compound & system & functional & remark & shortest Ti-O distance from the solute [Å] & Bader charge of the Ti solute [e] & Voronoi volume of the Ti solute [Å³] \\
\hline
interfacial Ti at coincident Ru(0001)/low-quartz SiO$_{2}$(0001) (O-terminated) & minimum-energy site, areal solute density 1/0.82 nm⁻², commensurate 13:4 surface cells, θ = 13.9°, ε(SiO$_{2}$) = -0.9%, -0.9% & r2SCAN meta-GGA & an idealized interface, with no sites tried inside the SiO2; a lower, rearranged form isn't counted & 1.95 & 1.90 & 13.1 \\